Computed values

tetragonal In₅Ga₃N₈ [P-4], -0.5% (001) biaxial strain
functional: PET-OMAD-S (machine-learned potential)
energy difference ΔE with respect to the unstrained lattice: 0.366 meV atom⁻¹
half-trace of the in-plane stress tensor (compression negative): -0.851 GPa

NbSe2, sheet, +1.2% biaxial strain in its plane
functional: SevenNet-0 (machine-learned potential)
energy difference ΔE with respect to the unstrained lattice: 3.068 meV atom⁻¹
mean in-plane stress (σxx + σyy)/2 (negative in compression): 1.164 N/m

MgZnO2 [R-3m], -1.5% biaxial strain in the (0001) plane
functional: PBEsol
energy difference ΔE with respect to the unstrained lattice: 5.225 meV atom⁻¹
half-trace of the in-plane stress tensor (compression negative): -5.706 GPa

MnTe [P63/mmc], -1% biaxial strain in the (0001) plane
functional: CHGNet 0.3.0 (machine-learned potential)
energy difference ΔE with respect to the unstrained lattice: 1.018 meV atom⁻¹
half-trace of the in-plane stress tensor (compression negative): -0.666 GPa

Pb3WO5BrCl [Cmcm], -3% biaxial strain in the (010) plane, other dimensions held
functional: r²SCAN
remark: doubtful
energy difference ΔE with respect to the unstrained lattice: 17.39 meV atom⁻¹

Al2AsSb [R3m], +2% biaxial strain in the (11-20) plane, other dimensions held
functional: LDA
energy difference ΔE with respect to the unstrained lattice: 9.578 meV atom⁻¹
half-trace of the in-plane stress tensor (compression negative): 2.869 GPa

orthorhombic PbHfO₃ [Amm2], +2.4% (100) biaxial strain
functional: MACE-MPA-0 (machine-learned potential)
energy difference ΔE with respect to the unstrained lattice: 12.56 meV atom⁻¹
half-trace of the in-plane stress tensor (compression negative): 5.221 GPa

CaSrTi2O6 [Pmm2], +1.5% uniaxial strain along [100]
functional: r²SCAN
energy difference ΔE with respect to the unstrained lattice: 2.092 meV atom⁻¹
uniaxial stress (tension positive): 3.780 GPa

rhombohedral SnGeTe₂ [R-3m], (0001)-plane biaxial strain: +3.6%, cell clamped out of plane
functional: LDA
energy difference ΔE with respect to the unstrained lattice: 27.10 meV atom⁻¹
half-trace of the in-plane stress tensor (compression negative): 3.902 GPa

tetragonal Ba₄PbSn₅O₁₅ [P4/mmm], +1% (001) biaxial strain
functional: PBE
energy difference ΔE with respect to the unstrained lattice: 2.233 meV atom⁻¹
half-trace of the in-plane stress tensor (compression negative): 2.648 GPa

cubic Mg₄TiSnO₈ [F-43m], shear strain of +3% between the [110] and [001] directions
functional: rigid-ion Morse (force field)
energy difference ΔE with respect to the unstrained lattice: 2.804 meV atom⁻¹
shear stress: 2.667 GPa

tetragonal Fe₂Co₃Ni₃ [P-4m2], -0.5% (001) biaxial strain
functional: MEAM (force field)
energy difference ΔE with respect to the unstrained lattice: 0.474 meV atom⁻¹
half-trace of the in-plane stress tensor (compression negative): -1.358 GPa